At the LAK ΔSCF on r²SCAN geometries level, a Ga atom (neighbours O at 1.80, 1.89 and 1.90 Å; H at 1.58 Å; nearest metal In at 3.05 Å; 1.58 Å from the defect) at an O vacancy holding one H (charge +1; as H on metal; the missing O was bonded to 1 In, 2 Ga and 1 Zn; nearest metals Ga at 1.7 Å, In at 2.5 Å, Ga at 2.6 Å, Zn at 2.7 Å and Ga at 3.4 Å) in a-InGaZnO4 at a low density of 5.53 g/cm³ (remark: not checked against measurements; a learned potential made the glass; without the cell's charged background, about 0.2 eV higher per unit of positive charge) shows a ΔE_B(Ga 2p) with respect to the pristine-film Ga average of -0.31 eV. According to ωB97X-D3(BJ), gaseous GeBr2I (name: dibromoiodogermyl radical) has a Ge–Br interatomic distance (central atom to ligand) of 2.297 angstrom, a distance between the germanium and iodine atoms of 2.488 angstrom, a bromine–germanium–bromine angle of 108 degrees and an angle between the Ge–Br and Ge–I bonds of 110 degrees. At the PBE0-D3(BJ)//ωB97X-D3(BJ) level, the electron-induced cleavage of a free In(OH)3 molecule into neutral In(OH)2, the OH⁺ fragment ion and 2 outgoing electrons (remark: not checked against measurements) shows a thermodynamic threshold energy at 0 K of 16.30 eV. At the ωB97M(2)//PBE0-D3(BJ) level, the gas-phase reaction Rh(tfac)3 + NH3 → Rh(NH2)(tfac)2 + Htfac (tfac: trifluoroacetylacetonato) (remark: not checked against measurements) shows a heat of reaction at 298 K (ΔH, negative if exothermic) of 164.4 kJ mol⁻¹. According to RPBE//rev-vdW-DF2, the reaction MoH2Cp2* → MoHCp2* + H* on Mo(110) precovered with 4.6 NH per nm² (surface cell area 1.75 nm²) has a barrier height from the adsorbed reactant to the transition state of 0.31 eV and an energy of the activated complex relative to the reactant in the gas phase of -1.23 eV. At the HSE06 ΔSCF level, an O atom (bonded to 2 Si at 1.63 to 1.64 Å with an angle of 139°; 2.6 Å from the defect's centre; 1.4 Å into the amorphous Si4O5N2 from the interface) at an O vacancy (charge 0; 1.3 Å into the amorphous Si4O5N2 from the interface) in a stack of Si4O5N2 layer on the (001) surface of silicon (remark: atoms' shifts narrowly missed their lab check; one small model of the interface) shows a XPS binding-energy shift of O 1s from the same atom's defect-free value of -0.28 eV. At the HSE06-D3(BJ)//r²SCAN+rVV10 level, the reaction AlCl3(NH3)* + 3 H* (on O) → Al vacancy holding 3 H + AlCl3(NH3)(g) at a top Al atom (originally bonded to 3 O) on amorphous Al2O3 at zero adsorbate coverage (1.11 nm² surface cell) (remark: not checked against measurements; a state may be metastable; one patch of a glass that a learned potential made) shows an energy change on desorption of the etch product of 2.57 eV. According to scalar-relativistic r²SCAN, a pair of neutral Cl and Rb atoms in vacuum (lowest state found, repulsive part of V(R), classical collision of moving Rb with stationary Cl, lab-frame projectile energy) (remark: not checked against measurements) has a nuclear contribution to the stopping cross section at 341 eV of 598 eV Å², a nuclear contribution to the stopping cross section at 1023 eV of 1040 eV Å², a nuclear contribution to the stopping cross section at 3411 eV of 1640 eV Å² and a nuclear contribution to the stopping cross section at 10233 eV of 2340 eV Å². According to RPBE//r²SCAN+rVV10, the ligand transfer O* + SO2Cl2 → O-SO2Cl* + Cl*, which hands Cl to a top Hf atom (originally bonded to 5 O) on amorphous HfO2 at zero adsorbate coverage (1.19 nm² surface cell) (remark: not checked against measurements; one patch of a glass that a learned potential made; this method's largest rise lies between other states) has an E_a from the adsorbed state of 0.39 eV, a transition-state energy relative to the separated reactants of 0.55 eV, an energy barrier for the back reaction of 1.93 eV and an overall barrier height, max(E_j − E_i) for state j after state i of 0.92 eV. According to HSE06//r²SCAN+rVV10, the (111) surface of cubic bixbyite In2O3, initially clean, following adsorption of 0.6 HF nm⁻² (1.78 nm² surface cell) has a highest occupied energy level of the slab with respect to vacuum of -7.07 eV and an E_LUMO − E_vac of the slab of -4.68 eV. According to HSE06-D3(BJ) on r²SCAN+rVV10 geometries, a bilayer of α-In2Se3-type In2S3 (fourfold side down) midway between AbBcA BaAcB and AbBcA CbBaC stacking (sites lettered from the bottom, anions in capitals) (remark: not checked against measurements; a layer's own planes slip at some shifts, so it may keep its form only by symmetry; sensitive to the layer spacing, which this method didn't relax) has an energy relative to AbBcA BaAcB stacking of 29.75 meV per unit cell. At the r²SCAN+rVV10 level, the reaction Ru(chd)(CO)3 → Ru(chd)(CO)2* + CO* (Ru(chd)(CO)3 = tricarbonyl(1,3-cyclohexadiene)ruthenium) at a full inhibitor layer of butanethiol (bound by BuSH → C4H9S* + ½ H2; 5.7 per nm²), less one molecule per cell, on clean (0001) surface of ruthenium (1.57 nm² supercell) (remark: not checked against measurements; other bonds change too; the inhibitors move aside, over an unknown barrier) shows a ΔE, separated reactants → adsorbed products of -1.44 eV. According to CCSD(T)//ωB97X-D3(BJ), the electron-induced cleavage of a free AlH(NH2)2 molecule into neutral AlH(NH2), the NH2⁺ fragment ion and 2 outgoing electrons (remark: not checked against measurements) has a thermodynamic threshold energy at 0 K of 15.74 eV. According to r²SCAN on HSE06 geometries, As_Si-Ge_Si in α-quartz silica (charge 0, spin 1/2, about C1 symmetry, nucleus: Ge with 4 O at 1.71 to 1.75 Å, part of the defect, 3.0 Å from the atom with the most spin) (remark: this charge is never the stable one; the isotropic part lacks core polarization) has an isotropic component of the germanium-73 hyperfine tensor of 8.67 MHz and a b(⁷³Ge) (hyperfine tensor with A∥ = a + 2b) of 0.36 MHz. According to PBEsol + Landauer transport, the Σ75 (7-51)[11-2] symmetric tilt grain boundary in CsCl-type RuAl (remark: the same calculation in r2SCAN missed its lab check on pure metals' clean boundaries; its magnetic state is unsure) has a RA product of 1.00 fΩ m², a 1 − T̄ (T̄ = mean electron transmission probability) of 57.7 % and a specific Landauer conductance (per unit area) of 0.5768 ×10¹⁵ S/m². According to LAK ΔSCF on r²SCAN geometries, an O atom (of a hydroxyl; neighbours Ga at 1.97 Å (which has 5 O), Ga at 2.14 Å (5 O), Ga at 2.16 Å (4 O); H at 1.001 Å; 1.0 Å from the defect) at interstitial H (charge -1; as a hydroxyl; nearest metals Ga at 2.6 Å, Ga at 2.6 Å, Ga at 2.8 Å, Ga at 2.8 Å and Ga at 2.9 Å) in amorphous Ga2O3 (remark: a learned potential made the glass; metals trap two of the electrons, and in HSE06 such forms are almost never as stable as charge +1; without the cell's charged background, about 0.2 eV higher per unit of positive charge) has a ΔE_B(O 1s) with respect to the pristine-film O average of 0.43 eV.